DFT results

Ir3PtAl4 (Pmmm, orthorhombic) by DFT (r2SCAN) -> formation energy -1.01 eV per atom